Calculated properties

Calculations on O at the Σ11 (113)[1-10] symmetric tilt grain boundary in fcc Ir (one solute atom per 0.86 nm²) with DFT (r2SCAN) (remark: this method missed its lab check) yield a segregation energy from a substitutional site in bulk Ir (negative if bound) (most stable site) of -0.61 eV.